We ran DFT-LDA on Co3Fe [Pm-3m] and found that its DOS within ~0.4 eV of EF is 1.424 states/eV per atom, its near-EF spin polarization is -15.46 % and its highest spin moment of any atom is 2.231 μ_B.